Simulation summary

crystal & system & theory & remark & change in the barrier to electrons at the gate electrode (positive when the effective work function goes up) [eV] \\
\hline
H on O's site in a stack of amorphous HfO2 and amorphous SiO2 between TiN(001) electrodes with 1.7 more O per nm² & 2.1 Å from the electrode's outer plane at interface 2 (with the amorphous SiO2), at a site bonded to 1 Si + 1 Ti, 8.6×10¹³ per cm² & r2SCAN & one site in one model; only its sign was checked against measurements & -0.15 \\